LC-ωPBE-D3(BJ)/SMD//B3LYP-D4 with no outer waters gives the aqueous conversion of [TaO(C2O4)(OH)3]²⁻ (distorted octahedral, singlet, ligand bound by 2 carboxyl O) to [Ta(C2O4)(OH)5]²⁻ (pentagonal bipyramidal, singlet, ligand bound by 2 carboxyl O) (balanced by liquid water; ligand, in any protonation state: oxalate) (remark: not checked against measurements) a change in standard Gibbs free energy at 25 °C of 30.7 kJ mol⁻¹.
r2SCAN on r2SCAN+rVV10 geometries gives the reaction Si-Si + CH3OH → Si-OCH3 + H-Si of one molecule with one Si-Si bond in a-Si:H supercell of composition H12Si108 (hydrogen atomic fraction 10%) (arithmetic mean across 3 typical bonds) (remark: barely checked against measurements; a learned potential made the glass; probably about 0.2 eV too low, to judge by coupled cluster on molecules; many such bonds gave no path; at some sites the attacked bond doesn't fully break; at some sites a higher saddle may lie on the way) a barrier height from the molecule's lowest-energy configuration adjacent to the bond of 2.59 eV.
HSE06-D3(BJ)//r2SCAN+rVV10 predicts that the reaction Co(DME)* + 2 Cl* → CoCl2(DME)(g) (DME = 1,2-dimethoxyethane) at the added Co atom (originally bonded to 4 Cl) on CoCl2(10-14) with one added CoCl2 unit (1.49 nm² cell) (remark: not checked against measurements) has an energy required for desorption of the etch product of 1.72 eV.
optB86b-vdW gives a parallel-aligned MoS2 bilayer undergoing in-plane interlayer translation from AbA BcB to AbA CaC registry (in-plane lattice strained +2% along both axes, site letters run upward, cations lowercase and anions uppercase) (remark: not checked against measurements) an interlayer shear strength of 507 MPa.
r²SCAN gives Zn-doped GaP (F-43m, 6.25% of Ga sites substituted, 1.5×10²¹ cm⁻³) (regularly spaced neutral dopants, constrained to the pristine r2SCAN cell, no SO coupling) (remark: the same calculation in HSE06 missed its lab check) an optical m* (undoped host, RBA, same hole density p) of 0.483 m₀ and a bare plasma frequency ωp of the pristine host under rigid-band p-type doping to the same carrier density of 2.10 eV.
RPBE//rev-vdW-DF2 predicts that CH2CO* dissociation into CH2* and CO* on the Al/Ru-terminated RuAl(110) surface (remark: not checked against measurements) has an energy change of the surface reaction, each species adsorbed on its own of -0.87 eV.
r2SCAN+rVV10 predicts that the reaction Ge-S + HBr → Ge-Br + H-S of one molecule with one Ge-S bond in GeS2 (amorphous) (site selected as typical, Ge–S distance 2.22 Å, first shell of 4 S for the attacked Ge and 2 Ge for the leaving S, Ge–S–Ge = 106°) (remark: this method missed its lab check on reaction energies; a learned potential made the glass) has a ΔrE relative to the infinitely separated molecule and glass, negative if exoergic of 0.08 eV.
HSE gives the Ba_Hf–Nb_Hf complex in baddeleyite-type HfO2 (charge -2, spin 1/2, about C1 symmetry, nucleus: Hf with 7 O at 2.05 to 2.25 Å, 3.49 Å from the atom with the most spin) a local spin population from Voronoi analysis of 0.002 electrons and a d-projected spin magnetization within the atom's PAW sphere of 0.001 electrons.
GGA-PBEsol predicts that antisite disorder in Zr3Al (Pm-3m) (long-range order parameter 0.74, where 1 is ordered and 0 random) has a typical nearest-neighbor distance d(Al–Al) of 3.11 Å, a typical nearest-neighbor distance from Al to Zr of 2.99 Å and a typical nearest-neighbor distance d(Zr–Zr) of 3.01 Å.
r2SCAN on HSE06 geometries predicts that the Zr_Y–O_i complex in bixbyite Y2O3 (charge 0, spin 1/2, on the Y site with 6 O at a mean 2.28 Å, about C1 symmetry, nucleus: Zr with 7 O at 2.12 to 2.25 Å, part of the defect, 2.12 Å from the atom with the most spin) (remark: this charge is never the stable one; the isotropic part is numerically unsure by about 3 MHz; the isotropic part lacks core polarization; in a test radical the isotropic part was over 25% off the all-electron value) has a ⁹¹Zr Fermi contact term A_iso of 13.1 MHz.
LAK on r2SCAN geometries gives a Zn atom (bonded to 5 O at 1.94 to 2.18 Å) in non-crystalline In–Ga–Zn oxide with [In]:[Ga]:[Zn] = 2:3:1 (pristine, quenched model 4) (remark: such values missed their lab check; a learned potential made the glass; the sign means little, as η is near 1) a ⁶⁷Zn quadrupole coupling constant (C_Q) of 14.5 MHz.
harmonic transition-state theory on optB88-vdW//rev-vdW-DF2 predicts that H loss from SiH3CH3* to give SiH2CH3* and H* on the Si-terminated (111) facet of CoSi2 already carrying 9.9 Cl adatoms per nm² (supercell area of 1.12 nm²) (remark: the same calculation in rev-vdW-DF2 missed its lab check on clean surfaces' barriers; the surface itself rearranges; the layer has a lower arrangement that the search missed; the layer rearranges into a higher form than its reference, and a lower one may exist; may include a further rebuilding of the surface) has a log10(k1/s⁻¹), forward step, T = 200 °C of -15.3, a log10(k1/s⁻¹), forward step, T = 300 °C of -10.8 and a log10(k1/s⁻¹), forward step, T = 400 °C of -7.5.